Computed values

amorphous InGaZnO4, O atom (bonded to 1 Ga and 3 Zn; 2.74 Å from the defect) at an O vacancy holding one H (charge +1; as H on metal; the missing O was bonded to 2 In and 2 Zn; nearest metals Zn at 1.9 Å, In at 2.0 Å, In at 2.4 Å, Zn at 2.5 Å and Zn at 3.8 Å); HSE06 on r2SCAN geometries (remark: such values missed their lab check; a learned potential made the glass; the sign means little, as η is near 1); quadrupole coupling C_Q of ¹⁷O: 3.78 MHz